Computed values

With r2SCAN, we obtain for the Pd_Au defect (11-fold site) in ZrAu3Al2 (space group P6_3/mmc, no. 194) (site fraction 1/18) a N(E) within ~0.4 eV of EF of 0.398 states/eV per atom.